formula & symmetry & functional & result \\
\hline
monoclinic Pu(SeO$_{3}$)$_{2}$ & P2$_{1}$/c, No. 14 & r2SCAN+U & average QTAIM atomic volume of Pu 15.7 Å³; average QTAIM atomic volume of Se 15.2 Å³; average QTAIM atomic volume of O 14.3 Å³ \\
orthorhombic IrGaAl & Pnma, No. 62 & DFT (r2SCAN) & average QTAIM atomic volume of Ir 25.6 Å³; average QTAIM atomic volume of Ga 12.6 Å³; average QTAIM atomic volume of Al 6.2 Å³ \\
monoclinic La$_{4}$GeBiTe$_{2}$ & P2/m, No. 10 & r2SCAN+rVV10 & average QTAIM atomic volume of La 24.7 Å³; average QTAIM atomic volume of Ge 39.1 Å³; average QTAIM atomic volume of Bi 44.6 Å³; average QTAIM atomic volume of Te 44.1 Å³ \\
C7H9N3O & P21/c & r2SCAN+rVV10 & average QTAIM atomic volume of C 9.8 Å³; average QTAIM atomic volume of H 4.6 Å³; average QTAIM atomic volume of O 18.1 Å³; average QTAIM atomic volume of N 14.2 Å³ \\
orthorhombic MgRhGa$_{2}$ & Cmcm, No. 63 & DFT (r2SCAN) & average QTAIM atomic volume of Mg 5.9 Å³; average QTAIM atomic volume of Rh 22.1 Å³; average QTAIM atomic volume of Ga 17.5 Å³ \\
monoclinic Sr$_{3}$Ga$_{2}$P$_{4}$ & C2/c, No. 15 & DFT (r2SCAN) & average QTAIM atomic volume of Sr 19.8 Å³; average QTAIM atomic volume of Ga 15.2 Å³; average QTAIM atomic volume of P 33.7 Å³ \\
rhombohedral BiSiSe$_{3}$ & R$\bar{3}$, No. 148 & r2SCAN+rVV10 & average QTAIM atomic volume of Bi 24.0 Å³; average QTAIM atomic volume of Si 10.8 Å³; average QTAIM atomic volume of Se 34.0 Å³ \\
orthorhombic Sc$_{5}$RuIn$_{2}$ & Pbam, No. 55 & DFT (r2SCAN) & average QTAIM atomic volume of Sc 13.2 Å³; average QTAIM atomic volume of Ru 35.9 Å³; average QTAIM atomic volume of In 35.1 Å³ \\